First-principles data

Within RPBE, H diffusion along the Σ11 (113)[1-10] symmetric tilt grain boundary in fcc Rh (remark: the same calculation in r2SCAN missed its lab check) is found to have a segregation energy from its most stable site in bulk Rh (negative if bound) of -0.14 eV.